Calculated properties

HSE06 gives a neutral Au vacancy defect in Au₂Rh₇La₃ (C2/m) (36-atom cell, from the pure elements) (remark: doubtful: it includes the strain energy of another functional's geometry) an E_f of 1.38 eV.